Simulation summary

rev-vdW-DF2 run on dissociation of adsorbed CH3N into adsorbed CH3 and N on the Al/Co-terminated CoAl(110) surface finished: C-N bond length in the transition state (breaking bond) = 2.00 Å, ν_imag of the transition state (magnitude, slab frozen) = 545 cm^-1, net charge on the adsorbate at the saddle point (Bader partitioning) = -1.46 e, ΔE_ZPE‡ for the forward reaction = -0.10 eV
rev-vdW-DF2 run on splitting of CH2NCH* into CH2N* and CH* on the tetragonal MoSi2(112) surface with silicon as the outermost layer (remark: the surface itself rearranges) finished: C-N bond length in the transition state (breaking bond) = 2.22 Å, ν_imag of the transition state (magnitude, slab frozen) = 397 cm^-1, net charge on the adsorbate at the saddle point (Bader partitioning) = -2.86 e, ΔE_ZPE‡ for the forward reaction = -0.09 eV